First-principles data

stannite CZTS, silver replacing copper (Ag_Cu), 1 in every 10 substituted by r2SCAN+rVV10 -> energy of substitution 0.53 eV
monoclinic In6Ga2As5Sb3 (Cm, no. 8), tin replacing antimony (Sn_Sb) (site 2 of 3), 1 in every 6 substituted by DFT-PBEsol -> energy of substitution 0.66 eV
trigonal Sc3GaAl2N6 (P3m1, no. 156), oxygen replacing nitrogen (O_N) (site 6 of 6), 1 in every 18 substituted by DFT-r2SCAN -> energy of substitution -0.92 eV
Ga7N3P4 (Cm), Si substituting for Ga (site 4 of 7), 1 in 21 by r2SCAN+rVV10 (remark: doubtful: it includes the strain energy of another functional's geometry) -> energy of substitution -0.07 eV
rhombohedral Ga5AlN4P2 (R3, no. 146), boron replacing gallium (B_Ga) (next to 4 N), 1 in every 10 substituted by DFT-PBEsol -> energy of substitution 2.47 eV
tetragonal SrRuIrSi2 (I-4m2, no. 119), platinum replacing ruthenium (Pt_Ru), 1 in every 5 substituted by DFT-HSE06 -> energy of substitution -0.50 eV
monoclinic Sn3PtS6Te2 (Cm, no. 8), aluminum replacing tin (Al_Sn) (next to 4 S and 2 Te), 1 in every 12 substituted by MACE-MPA-0 (machine-learned potential) -> energy of substitution -1.08 eV
monoclinic Ca2MnGaO5 (Cm, no. 8), nitrogen replacing oxygen (N_O) (next to 1 Ga), 1 in every 20 substituted by DFT-PBEsol -> energy of substitution 3.33 eV